orthorhombic BaCu<sub>3</sub>O<sub>4</sub> [Cmmm], germanium-on-copper substitution (site 2 of 2), 1/12 substitution
functional: DFT (r2SCAN)
remark: doubtful: the moment doesn't fit the electron count, so bands are partly filled on this k-mesh
total spin moment per cell: 4.08 μB
largest on-site spin moment: 0.580 μB

trigonal CdO<sub>3</sub>Sr<sub>2</sub> [P-3m1], (10-10)-oriented surface, film thickness 12.3 Å
functional: DFT (r2SCAN)
VBM depth below vacuum: 4.00 eV